Compound; Symmetry; Method; Volume [A^3/atom]
Ca2Au2Ge; C2/c; DFT-r2SCAN; 22.4